Calculated properties

PBEsol on HSE06 geometries gives In on Ga's site next to Mn on Ga's site in wurtzite GaN [P63mc] (charge 0, spin 2, about Cs symmetry, nucleus: Ga with 4 N at 1.94 to 1.96 Å, 3.13 Å from the atom with the most spin, mean of 2 alike) a ⁶⁹Ga quadrupole coupling constant of 5.33 MHz and a Voronoi atomic spin population ρ of 0.006 electrons.